{"compound": "BiGaSb2Se6", "system": "Cd on the Ga site (CdGa) in a sheet, substituted fraction x = 1/4", "method": "r2SCAN", "remark": "doubtful", "WF [eV]": 5.68}
{"compound": "Ge2NbSc2Ta(001)", "space_group": "P-4m2", "system": "7.4 Å slab", "method": "PBEsol", "WF [eV]": 2.61}
{"compound": "BaF6Ni", "system": "thin film exposing the (11-20) face, approx. thickness 11 Å, Br instead of the outermost F", "method": "PBEsol", "WF [eV]": 4.80}
{"compound": "MnTi4Zr(110)", "space_group": "C2/m", "system": "7.8 Å slab", "method": "PBEsol", "remark": "doubtful: the cells may differ in a second way, such as a distortion that only some of them made, so their differences needn't come from the stated change", "WF [eV]": 3.84}
{"compound": "CoNi2Pt2(11-20)", "space_group": "R3m", "system": "5.3 Å slab", "method": "r2SCAN", "WF [eV]": 4.80}
{"compound": "AuMg2Rh(110)", "space_group": "Fm-3m", "system": "6.7 Å slab", "method": "MS1", "WF [eV]": 4.28}
{"compound": "Au2Cu(010)", "space_group": "Pnma", "system": "4.0 Å slab", "method": "WC", "WF [eV]": 4.99}
{"compound": "AlBNb4(101)", "space_group": "P4/mcc", "system": "5.8 Å slab", "method": "HSE06", "WF [eV]": 3.73}
{"compound": "BaCaZn", "space_group": "P4/nmm", "system": "(101) surface, 11.1 Å film", "method": "v2-sregTM", "WF [eV]": 2.93}
{"compound": "LaPtAl", "space_group": "Pnma", "system": "(001) surface, 7.8 Å film", "method": "HSE06", "WF [eV]": 2.66}
{"compound": "GeNi2Y(10-10)", "space_group": "P6_3/mmc", "system": "3.5 Å slab", "method": "PBEsol", "WF [eV]": 3.35}
{"compound": "Ni2Ti13(110)", "space_group": "P-1", "system": "8.3 Å slab", "method": "vdW-DF2", "WF [eV]": 3.91}
{"compound": "Co4Cu2Ni(11-20)", "space_group": "R-3m", "system": "4.9 Å slab", "method": "PBEsol", "WF [eV]": 4.53}
{"compound": "Co2Ni5Pd2", "system": "thin film exposing the (100) face, thickness: approx. 10 Å, indexing: ordered cell, substitution: Pt for outermost Co", "method": "HSE06", "WF [eV]": 4.79}
{"compound": "CaCuIn2", "space_group": "Cmcm", "system": "(010) surface, 10.6 Å film", "method": "HSE06", "WF [eV]": 2.90}
{"compound": "Cu2P(111)", "space_group": "Fm-3m", "system": "6.2 Å slab", "method": "r2SCAN+D3(BJ)", "WF [eV]": 5.14}
{"compound": "U2PN2", "space_group": "P-3m1", "system": "(10-11) surface, 8.7 Å film", "method": "PBEsol+SOC", "remark": "doubtful", "WF [eV]": 2.38}
{"compound": "GeOsSc(10-10)", "space_group": "P-62m", "system": "18.0 Å slab", "method": "PBEsol", "WF [eV]": 4.10}
{"compound": "IrMo3Pt2(001)", "space_group": "P2/m", "system": "13.3 Å slab", "method": "r2SCAN", "WF [eV]": 5.07}
{"compound": "CaSr5Zn4(110)", "space_group": "P4/mmm", "system": "10.9 Å slab", "method": "HSE06", "WF [eV]": 2.71}
{"compound": "Sc6SiS5", "space_group": "C2/m", "system": "(010) surface, 5.5 Å film", "method": "HSE06", "WF [eV]": 2.72}
{"compound": "AgPd8Zn2", "system": "thin film exposing the (010) face, thickness: approx. 10 Å, indexing: ordered cell, substitution: Au for outermost Pd", "method": "HSE06", "WF [eV]": 4.94}
{"compound": "Mg2NbIr", "space_group": "F-43m", "system": "(110) surface, 9.0 Å film", "method": "N12", "WF [eV]": 3.71}
{"compound": "V2NiSi2", "space_group": "C2/m", "system": "(001) surface, 7.6 Å film", "method": "HSE03", "WF [eV]": 4.21}
{"compound": "Al5Cu2Ni2Ru(110)", "space_group": "P4/mmm", "system": "4.2 Å slab", "method": "PBEsol", "WF [eV]": 4.75}
{"compound": "Ge2La3Ni3(110)", "space_group": "Cmcm", "system": "7.8 Å slab", "method": "LDA", "WF [eV]": 3.12}
{"compound": "C3Ti2V2(010)", "space_group": "C2/m", "system": "6.0 Å slab", "method": "HSE06", "remark": "doubtful", "WF [eV]": 3.35}
{"compound": "MoO6TaV(001)", "space_group": "P-42_1m", "system": "17.1 Å slab", "method": "WC", "WF [eV]": 4.16}
{"compound": "IrRh2Zn(100)", "space_group": "I-4m2", "system": "5.7 Å slab", "method": "r2SCAN+SOC", "WF [eV]": 5.02}
{"compound": "Ir5Ta(100)", "space_group": "Cmmm", "system": "3.9 Å slab", "method": "r2SCAN", "WF [eV]": 5.07}
{"compound": "AgGe2Hf(100)", "space_group": "P4/nmm", "system": "3.8 Å slab", "method": "r2SCAN+SOC", "WF [eV]": 4.60}
{"compound": "Cu8Sn(100)", "space_group": "I4/mmm", "system": "7.8 Å slab", "method": "HSE06", "WF [eV]": 4.42}